Computed values

- ZrTa2Rh9 (space group P-3m1, No. 164): r²SCAN mean atomic volume 14.7 Å³ per atom
- YGeNO2 (space group Imma): PBEsol harmonic mean of the directional hole effective masses 0.724 m_e
- hafnium monosulfide (space group F-43m, No. 216): MACE-MPA-0 (machine-learned potential) mean atomic volume 22.7 Å³ per atom
- Nb3Co2Cu (space group P-3m1): PBEsol frequency of the lowest Γ-point optical mode (negative values denote imaginary frequencies) 113.5 cm-1
- MgTiZn (space group P4/nmm, No. 129), fixed MgHfZn cell: HISS+SOC density of states within about 0.2 eV of the Fermi energy 0.469 states/eV per atom
- GdSiO (space group C2/m), +2% uniaxial strain along [11-20]: PBEsol largest normal-mode wavenumber at the simulation cell's Brillouin-zone center 481.6 cm-1, maximum local spin moment 6.801 Bohr magnetons, strain energy per atom 3.427 meV/atom, uniaxial tensile stress (negative in compression) 3.155 GPa
- PtAl7 (space group Fm-3m, No. 225): HSE06 (remark: doubtful) density of states within about 0.2 eV of the Fermi energy 0.279 states/eV per atom
- MgBiS2Br (space group C2/m, No. 12): r²SCAN mean interatomic distance between bromine and its 2 nearest neighbouring atoms 2.680 Å
- Cs2HgPo2 (space group C2/m, No. 12): LDA (VWN) m_e* 0.24 m_e
- calcium pyrophosphate (space group C2/m, No. 12): optB88-vdW m_e* 0.50 m_e
- Ga5P2As2Sb (space group R3m, No. 160), fixed In5P2As2Sb cell: PBEsol frequency of the lowest Γ-point optical mode (negative values denote imaginary frequencies) 40.38 cm-1
- ZrSiC2 (space group R3m, No. 160): RPA@r2SCAN formation enthalpy -0.01 eV atom⁻¹